DFT results

[PBEsol] NaCsGeBr6 (F-43m): polycrystalline longitudinal sound velocity = 2.375 km/s
[PBEsol+U] half-Heusler ScNiSb: polycrystalline longitudinal sound velocity = 5.478 km/s, transverse acoustic velocity vT in polycrystalline form = 3.175 km/s, θD^el = 400.9 K
[MACE-MPA-0 (machine-learned potential)] Fe3Au (Pm-3m): polycrystalline longitudinal sound velocity = 4.670 km/s, transverse acoustic velocity vT in polycrystalline form = 2.322 km/s, θD^el = 325.7 K
[PET-OMat-S (machine-learned potential)] Mo4FeS8 (F-43m): polycrystalline longitudinal sound velocity = 4.956 km/s, transverse acoustic velocity vT in polycrystalline form = 2.257 km/s, θD^el = 288.9 K
[SevenNet-0 (machine-learned potential)] RbAgF3 (Pm-3m): polycrystalline longitudinal sound velocity = 3.503 km/s, transverse acoustic velocity vT in polycrystalline form = 1.627 km/s, θD^el = 210.5 K
[PET-MAD-S 1.6 (machine-learned potential)] C15 Laves phase BaPt2: polycrystalline longitudinal sound velocity = 3.454 km/s, transverse acoustic velocity vT in polycrystalline form = 1.703 km/s, θD^el = 205.4 K
[EAM (force field)] L12 AuAg3 (Pm-3m): polycrystalline longitudinal sound velocity = 3.512 km/s, transverse acoustic velocity vT in polycrystalline form = 1.633 km/s, θD^el = 213.8 K
[PBEsol] ordered In0.625Al0.375P0.5As0.5 (Cm): polycrystalline longitudinal sound velocity = 4.957 km/s, transverse acoustic velocity vT in polycrystalline form = 2.716 km/s, θD^el = 309.8 K
[PBEsol] rock salt tin monosulfide (Fm-3m): polycrystalline longitudinal sound velocity = 4.467 km/s, transverse acoustic velocity vT in polycrystalline form = 2.523 km/s, θD^el = 291.2 K [lab value: SnS (Pnma): longitudinal speed of sound = 3715 m/s, or 3.715 km/s (ultrasonic pulse echo), transverse speed of sound = 1701 m/s (ultrasonic pulse echo); SnS (orthorhombic, Pnma): Debye temperature = 270 K (80 K)]
[CHGNet 0.3.0 (machine-learned potential)] L12 YIn3: polycrystalline longitudinal sound velocity = 2.774 km/s, transverse acoustic velocity vT in polycrystalline form = 0.845 km/s, θD^el = 97.80 K
[PET-OMAD-S (machine-learned potential)] potassium hexabromoselenate (Fm-3m): polycrystalline longitudinal sound velocity = 2.476 km/s, transverse acoustic velocity vT in polycrystalline form = 1.343 km/s, θD^el = 142.3 K
[MACE-MPA-0 (machine-learned potential)] Heusler Ru2TiSn, at the lattice parameters of Ru2FeSn: polycrystalline longitudinal sound velocity = 6.344 km/s, transverse acoustic velocity vT in polycrystalline form = 3.479 km/s, θD^el = 466.2 K
[SevenNet-0+D3(BJ) (machine-learned potential)] CdSc2O4 (cadmium scandium oxide) (Fd-3m): polycrystalline longitudinal sound velocity = 6.564 km/s, transverse acoustic velocity vT in polycrystalline form = 3.228 km/s, θD^el = 457.2 K
[PET-OMat-S (machine-learned potential)] Hf4Ni7Ge6 (Im-3m): polycrystalline longitudinal sound velocity = 4.703 km/s, transverse acoustic velocity vT in polycrystalline form = 2.275 km/s, θD^el = 312.2 K
[CHGNet 0.3.0 (machine-learned potential)] Ti (Fm-3m): polycrystalline longitudinal sound velocity = 4.484 km/s, transverse acoustic velocity vT in polycrystalline form = 1.153 km/s, θD^el = 151.1 K [lab value: Ti (P63/mmc): longitudinal speed of sound = 6130 m/s (293 K), transverse speed of sound = 3.1 km/s (iodide titanium crystal bar); Ti (phase not stated): Debye temperature = 420 K (low temperature limit)]
[r2SCAN] half-Heusler ZrPdSn (remark: doubtful: the cell isn't fully relaxed): polycrystalline longitudinal sound velocity = 5.090 km/s, transverse acoustic velocity vT in polycrystalline form = 2.744 km/s, θD^el = 328.4 K